DFT results

Compound	Symmetry	System	Functional	Result	experimental value
zinc-blende CdSe	F-43m	temperature: 300	r2SCAN+rVV10	c-axis lattice thermal conductivity at 300 K from the Boltzmann transport equation with r2SCAN 7.07 W/(m K)	CdSe (hexagonal, point group 6mm, P63mc): thermal conductivity 6.9 W/(m K) (single crystal, along c, 293 K)
tetragonal Al₂GeSe	P-4m2	-	r2SCAN+rVV10	shear modulus 37 GPa; E 93 GPa	-
monoclinic As₄CsHf₂Te₄Zr₄	P2/m	-	r2SCAN meta-GGA	majority-minus-minority spin polarisation of the current 0.00 %; smallest principal plasma frequency 0.20 eV; ħω_p (largest principal component) 3.41 eV; resistivity–MFP product 37.9 10⁻¹⁶ Ω m²; ρ0λ along the optimal transport axis 24.6 10⁻¹⁶ Ω m²; Fermi velocity (RMS average) 4.74 10⁵ m/s	-
rhombohedral As₃BeGa₄Na₂Ni	R3m	-	r2SCAN meta-GGA	ΔEf -0.43 eV/atom	-